Calculated properties

isolated neutral La–Bi diatomic system, lowest electronic state found, unrestricted calculation by scalar-relativistic r²SCAN => net number of unpaired spins (1.6 Å apart) 2, net number of unpaired spins (1.8 Å apart) 2, net number of unpaired spins (2 Å apart) 2, net number of unpaired spins (2.2 Å apart) 2, net number of unpaired spins (2.4 Å apart) 0.00, net number of unpaired spins (2.6 Å apart) 0.00
an isolated pair of neutral Ne and Sn atoms, lowest electronic state found, spin-unrestricted by scalar-relativistic r²SCAN => net number of unpaired spins (1.1 Å apart) 2, net number of unpaired spins (1.2 Å apart) 2, net number of unpaired spins (1.3 Å apart) 2, net number of unpaired spins (1.4 Å apart) 2, net number of unpaired spins (1.5 Å apart) 2, net number of unpaired spins (1.6 Å apart) 2
isolated neutral Ag–Lu diatomic system, lowest electronic state found, unrestricted calculation by scalar-relativistic MP2 (remark: unlike r2SCAN's) => net number of unpaired spins (1.6 Å apart) 0.00
isolated neutral Tc–Sb diatomic system, lowest electronic state found, unrestricted calculation by scalar-relativistic Hartree-Fock (remark: unlike r2SCAN's) => net number of unpaired spins (0.45 Å apart) 4, net number of unpaired spins (1.3 Å apart) 2, net number of unpaired spins (1.4 Å apart) 4, net number of unpaired spins (1.5 Å apart) 6, net number of unpaired spins (1.6 Å apart) 6, net number of unpaired spins (1.8 Å apart) 4
isolated neutral Y–Hf diatomic system, lowest electronic state found, unrestricted calculation by scalar-relativistic LDA (remark: unlike r2SCAN's) => net number of unpaired spins (1.6 Å apart) 1, net number of unpaired spins (2.4 Å apart) 1
an isolated pair of neutral Re and Au atoms, lowest electronic state found, spin-unrestricted by scalar-relativistic LDA (remark: unlike r2SCAN's) => net number of unpaired spins (2.2 Å apart) 4
isolated neutral P–V diatomic system, lowest electronic state found, unrestricted calculation by scalar-relativistic MP2 (remark: unlike r2SCAN's) => net number of unpaired spins (0.8 Å apart) 0.00, net number of unpaired spins (0.9 Å apart) 2, net number of unpaired spins (1 Å apart) 2, net number of unpaired spins (1.4 Å apart) 2, net number of unpaired spins (1.8 Å apart) 0.00
an isolated pair of neutral Y and Nb atoms, lowest electronic state found, spin-unrestricted by scalar-relativistic CCSD(T) (remark: unlike r2SCAN's) => net number of unpaired spins (0.3 Å apart) 2, net number of unpaired spins (1.3 Å apart) 2, net number of unpaired spins (1.4 Å apart) 2, net number of unpaired spins (1.5 Å apart) 2, net number of unpaired spins (1.6 Å apart) 2
isolated neutral Be–Zn diatomic system, lowest electronic state found, unrestricted calculation by scalar-relativistic r²SCAN => net number of unpaired spins (1.4 Å apart) 2, net number of unpaired spins (1.5 Å apart) 2, net number of unpaired spins (1.6 Å apart) 2, net number of unpaired spins (2.4 Å apart) 0.00
an isolated pair of neutral F and Ne atoms, lowest electronic state found, spin-unrestricted by scalar-relativistic r²SCAN => net number of unpaired spins (0.7 Å apart) 1, net number of unpaired spins (0.8 Å apart) 1, net number of unpaired spins (0.9 Å apart) 1, net number of unpaired spins (1 Å apart) 1, net number of unpaired spins (1.1 Å apart) 1, net number of unpaired spins (1.2 Å apart) 1
an isolated pair of neutral Zr and Rh atoms, lowest electronic state found, spin-unrestricted by scalar-relativistic ωB97M-V (remark: unlike r2SCAN's) => net number of unpaired spins (0.45 Å apart) 1, net number of unpaired spins (0.5 Å apart) 1
isolated neutral Be–Xe diatomic system, lowest electronic state found, unrestricted calculation by scalar-relativistic Hartree-Fock (remark: unlike r2SCAN's) => net number of unpaired spins (0.4 Å apart) 0.00, net number of unpaired spins (0.45 Å apart) 0.00, net number of unpaired spins (1.2 Å apart) 2, net number of unpaired spins (1.3 Å apart) 2, net number of unpaired spins (1.4 Å apart) 2, net number of unpaired spins (1.5 Å apart) 2
an isolated pair of neutral Na and Sc atoms, lowest electronic state found, spin-unrestricted by scalar-relativistic MP2 (remark: unlike r2SCAN's) => net number of unpaired spins (0.125 Å apart) 0.00, net number of unpaired spins (0.2 Å apart) 2, net number of unpaired spins (1 Å apart) 2, net number of unpaired spins (1.1 Å apart) 2, net number of unpaired spins (1.2 Å apart) 2, net number of unpaired spins (2.6 Å apart) 0.00
isolated neutral Ca–Ir diatomic system, lowest electronic state found, unrestricted calculation by scalar-relativistic r²SCAN => net number of unpaired spins (1.3 Å apart) 1, net number of unpaired spins (1.4 Å apart) 1, net number of unpaired spins (1.5 Å apart) 1, net number of unpaired spins (1.6 Å apart) 1, net number of unpaired spins (1.8 Å apart) 1, net number of unpaired spins (2 Å apart) 1
isolated neutral Rh–Cd diatomic system, lowest electronic state found, unrestricted calculation by scalar-relativistic r²SCAN => net number of unpaired spins (0.8 Å apart) 1, net number of unpaired spins (0.9 Å apart) 1, net number of unpaired spins (1.3 Å apart) 1, net number of unpaired spins (1.4 Å apart) 1, net number of unpaired spins (1.5 Å apart) 1, net number of unpaired spins (1.6 Å apart) 1
isolated neutral Mg–Pt diatomic system, lowest electronic state found, unrestricted calculation by scalar-relativistic r²SCAN => net number of unpaired spins (1.5 Å apart) 0.00, net number of unpaired spins (1.6 Å apart) 0.00, net number of unpaired spins (1.8 Å apart) 0.00, net number of unpaired spins (2 Å apart) 0.00
isolated neutral B–Y diatomic system, lowest electronic state found, unrestricted calculation by scalar-relativistic r²SCAN => net number of unpaired spins (0.9 Å apart) 0.00, net number of unpaired spins (1 Å apart) 0.00, net number of unpaired spins (1.1 Å apart) 0.00, net number of unpaired spins (1.2 Å apart) 0.00, net number of unpaired spins (1.3 Å apart) 0.00, net number of unpaired spins (1.4 Å apart) 0.00
isolated neutral In–Hf diatomic system, lowest electronic state found, unrestricted calculation by scalar-relativistic Hartree-Fock (remark: unlike r2SCAN's) => net number of unpaired spins (0.6 Å apart) 5, net number of unpaired spins (0.7 Å apart) 5, net number of unpaired spins (0.8 Å apart) 5, net number of unpaired spins (0.9 Å apart) 5, net number of unpaired spins (1.5 Å apart) 5, net number of unpaired spins (1.6 Å apart) 5
an isolated pair of neutral Li atoms, lowest electronic state found, spin-unrestricted by scalar-relativistic MP2 (remark: less sure, as one determinant describes the pair poorly; unlike r2SCAN's) => net number of unpaired spins (1.3 Å apart) 0.00
an isolated pair of neutral S and Pd atoms, lowest electronic state found, spin-unrestricted by scalar-relativistic r²SCAN => net number of unpaired spins (0.25 Å apart) 2, net number of unpaired spins (0.35 Å apart) 0.00, net number of unpaired spins (0.4 Å apart) 0.00, net number of unpaired spins (0.45 Å apart) 0.00, net number of unpaired spins (0.5 Å apart) 0.00, net number of unpaired spins (0.6 Å apart) 0.00
isolated neutral Pd–La diatomic system, lowest electronic state found, unrestricted calculation by scalar-relativistic r²SCAN => net number of unpaired spins (0.35 Å apart) 1, net number of unpaired spins (0.4 Å apart) 1, net number of unpaired spins (0.45 Å apart) 3, net number of unpaired spins (0.5 Å apart) 3, net number of unpaired spins (0.6 Å apart) 5, net number of unpaired spins (0.7 Å apart) 3
isolated neutral Rb–Re diatomic system, lowest electronic state found, unrestricted calculation by scalar-relativistic CCSD(T) (remark: unlike r2SCAN's) => net number of unpaired spins (1.6 Å apart) 2, net number of unpaired spins (1.8 Å apart) 2
isolated neutral Re–Pt diatomic system, lowest electronic state found, unrestricted calculation by scalar-relativistic ωB97M-V (remark: unlike r2SCAN's) => net number of unpaired spins (1.3 Å apart) 1
isolated neutral Be–Hf diatomic system, lowest electronic state found, unrestricted calculation by scalar-relativistic CCSD(T) (remark: unlike r2SCAN's) => net number of unpaired spins (0.25 Å apart) 2, net number of unpaired spins (0.3 Å apart) 0.00
isolated neutral Zr–Ag diatomic system, lowest electronic state found, unrestricted calculation by scalar-relativistic ωB97M-V (remark: unlike r2SCAN's) => net number of unpaired spins (0.4 Å apart) 1, net number of unpaired spins (0.45 Å apart) 3, net number of unpaired spins (0.6 Å apart) 3
isolated neutral Ar–Ar atom pair, lowest electronic state found, unrestricted calculation by scalar-relativistic MP2 (remark: less sure, as one determinant describes the pair poorly; unlike r2SCAN's) => net number of unpaired spins (0.3 Å apart) 0.00, net number of unpaired spins (1 Å apart) 0.00
isolated neutral He–Na diatomic system, lowest electronic state found, unrestricted calculation by scalar-relativistic r²SCAN => net number of unpaired spins (0.25 Å apart) 1, net number of unpaired spins (0.3 Å apart) 1, net number of unpaired spins (0.35 Å apart) 1, net number of unpaired spins (0.4 Å apart) 1, net number of unpaired spins (0.45 Å apart) 1, net number of unpaired spins (0.5 Å apart) 1
isolated neutral S–Zr diatomic system, lowest electronic state found, unrestricted calculation by scalar-relativistic Hartree-Fock (remark: unlike r2SCAN's) => net number of unpaired spins (0.2 Å apart) 2, net number of unpaired spins (0.25 Å apart) 2, net number of unpaired spins (0.3 Å apart) 2, net number of unpaired spins (0.35 Å apart) 2, net number of unpaired spins (1 Å apart) 4, net number of unpaired spins (1.1 Å apart) 4
isolated neutral Be–Tc diatomic system, lowest electronic state found, unrestricted calculation by scalar-relativistic r²SCAN (remark: spin-contaminated, so the true ground state's may differ) => net number of unpaired spins (1.3 Å apart) 3, net number of unpaired spins (1.4 Å apart) 3, net number of unpaired spins (1.8 Å apart) 3, net number of unpaired spins (2 Å apart) 3
isolated neutral Cd–Au diatomic system, lowest electronic state found, unrestricted calculation by scalar-relativistic PBE0 (remark: unlike r2SCAN's) => net number of unpaired spins (0.5 Å apart) 3
an isolated pair of neutral Sc and Os atoms, lowest electronic state found, spin-unrestricted by scalar-relativistic r²SCAN => net number of unpaired spins (0.7 Å apart) 1, net number of unpaired spins (0.8 Å apart) 1, net number of unpaired spins (0.9 Å apart) 1, net number of unpaired spins (1 Å apart) 1, net number of unpaired spins (1.1 Å apart) 1, net number of unpaired spins (1.2 Å apart) 1
an isolated pair of neutral Li and Ca atoms, lowest electronic state found, spin-unrestricted by scalar-relativistic Hartree-Fock (remark: unlike r2SCAN's) => net number of unpaired spins (0.7 Å apart) 1, net number of unpaired spins (1.1 Å apart) 1, net number of unpaired spins (1.2 Å apart) 1, net number of unpaired spins (1.3 Å apart) 1, net number of unpaired spins (1.4 Å apart) 1, net number of unpaired spins (1.5 Å apart) 1